{"compound": "F8 Th1 Ti1", "space_group": "P4/nbm, #125", "method": "r²SCAN+rVV10", "formation energy from the elements [eV atom⁻¹]": -3.98}
{"compound": "Cs2 H4 Ni1", "space_group": "I4/mmm, #139", "method": "r2SCAN", "formation energy from the elements [eV atom⁻¹]": -0.25}
{"compound": "Nb2 Si2 Ta3 V1", "space_group": "C2, #5", "method": "PBE", "formation energy from the elements [eV atom⁻¹]": -0.38}
{"compound": "Br1 Ge1 N1", "space_group": "Pca21, #29", "method": "rev-vdW-DF2", "formation energy from the elements [eV atom⁻¹]": -0.30}
{"compound": "ZrTiGe", "space_group": "P4/nmm", "method": "r2SCAN", "formation energy from the elements [eV atom⁻¹]": -0.83}
{"compound": "potassium cyanide (KCN)", "space_group": "Imm2, #44", "observed": "KCN (Fm-3m): formation enthalpy -113 kJ/mol (298 K)", "method": "r2SCAN", "formation energy from the elements [eV atom⁻¹]": -0.38}
{"compound": "Cu2 Li4 S3", "space_group": "P-1, #2", "method": "r2SCAN", "formation energy from the elements [eV atom⁻¹]": -1.06}
{"compound": "Ac1 Cd1 In1 O4", "space_group": "Pnma, #62", "method": "r2SCAN", "formation energy from the elements [eV atom⁻¹]": -2.22}
{"compound": "thortveitite-type zinc pyrovanadate", "method": "r²SCAN+U", "formation energy from the elements [eV atom⁻¹]": -2.13}
{"compound": "Li2 O6 Sb4 Th5", "space_group": "P4mm, #99", "method": "r2SCAN", "formation energy from the elements [eV atom⁻¹]": -2.62}
{"compound": "B1 N2 U2", "space_group": "I4/mmm, #139", "method": "r2SCAN", "formation energy from the elements [eV atom⁻¹]": -1.00}
{"compound": "Na5Mg3Mn2Se10", "space_group": "C2/m", "method": "PBEsol", "formation energy from the elements [eV atom⁻¹]": -0.89}
{"compound": "Ca7Fe2O10", "space_group": "R-3m", "method": "r²SCAN+U+rVV10", "formation energy from the elements [eV atom⁻¹]": -2.87}
{"compound": "SrNi2O5", "space_group": "P-1", "system": "no spin", "method": "r²SCAN+rVV10", "formation energy from the elements [eV atom⁻¹]": -1.58}
{"compound": "Ag1 F4 Mo1 O2", "space_group": "P-1, #2", "method": "HSE06", "formation energy from the elements [eV atom⁻¹]": -1.89}
{"compound": "LiMn2FeO4", "space_group": "Pmn21", "method": "HSE06", "formation energy from the elements [eV atom⁻¹]": -1.94}
{"compound": "V2O3", "space_group": "C2/c", "observed": "V2O3 (R-3c): formation enthalpy -2.6 eV/atom (298 K)", "method": "r²SCAN+U+rVV10", "formation energy from the elements [eV atom⁻¹]": -2.52}
{"compound": "Ce2 P1 Te1", "space_group": "R-3m, #166", "method": "PBE", "formation energy from the elements [eV atom⁻¹]": -1.49}
{"compound": "F6 Mn1 Pt1", "space_group": "R-3, #148", "method": "PBE", "formation energy from the elements [eV atom⁻¹]": -1.79}
{"compound": "RbTl2Cr3Se6", "space_group": "C2/m", "method": "r2SCAN", "formation energy from the elements [eV atom⁻¹]": -0.85}
{"compound": "F6 Mn1 Pd1 Tl2", "space_group": "P4/mmm, #123", "method": "HSE06", "formation energy from the elements [eV atom⁻¹]": -2.04}
{"compound": "P2 Ru2 Sr1", "space_group": "I4/mmm, #139", "method": "r²SCAN+rVV10", "formation energy from the elements [eV atom⁻¹]": -1.03}
{"compound": "arsenopyrite-type rhodium diphosphide", "space_group": "P21/c, #14", "method": "r²SCAN+rVV10", "formation energy from the elements [eV atom⁻¹]": -0.75}
{"compound": "KEuFe4As4", "space_group": "P4/mmm", "method": "r2SCAN", "formation energy from the elements [eV atom⁻¹]": -0.50}